Simulation summary

[PET-OMat-S (machine-learned potential)] TaTiN2 in P-6m2, No. 187 (remark: without LO-TO splitting): highest optical phonon frequency at Γ = 683 cm^-1